First-principles data

Task: estimate the DD-r2SCAN result for the point defect Zn_Al in α-Al2O3 in R-3c (net spin 2 μB at charge +1 and 1 μB at charge 0).
Answer: trap level Et − Ev (+/0) 1.53 eV and trap depth Ec − Et (+/0) 8.62 eV